* InGaZnO4 (space group P2/m), vacancy of Zn, Ga and Zn ordered in rows, charge -2, atom: Zn with 5 O at 1.96 to 2.12 Å, 3.1 Å from the defect: PBEsol ΔSCF on r²SCAN geometries (remark: such values missed their lab check, which had only other elements) Zn 2p core-level shift (CLS) referenced to the ideal bulk crystal -0.82 eV